Computed values

formula & symmetry & case & functional & remark & result & experiment \\
\hline
AlInN$_{2}$ & R$\bar{3}$m, rhombohedral & +2.25% uniaxial strain along [0001] & HSE06@PBE & - & theoretical smallest direct gap 3.406 eV & Al0.5In0.5N (alloy, wurtzite, P63mc): optical gap 2.56 eV (film, sputtered on sapphire, degenerate n-type 10^20-10^21 cm-3, Burstein-Moss shifted) \\
Pb$_{4}$SSe$_{3}$ & I4/mmm, tetragonal & - & DFT-PBE & doubtful: the gap is so narrow that the bands may be inverted & hole mass (harmonic mean over directions) 0.098 m_e & - \\
T′-La2CuO4 & I4/mmm & +2.25% shear strain between [100] and [001] & r2SCAN+D4 & doubtful & density of states within about 0.2 eV of the Fermi level 0.105 states/eV per atom & - \\
Co3Ni4Si4 & P3m1 & - & MACE-MPA-0 (machine-learned potential) & - & elastic constant C44 50.89 GPa; Poisson's ratio (Hill average) 0.358; longitudinal speed of sound in a polycrystal 6.383 km/s; transverse speed of sound in a polycrystal 2.999 km/s; elastic Debye temperature 446.1 K & - \\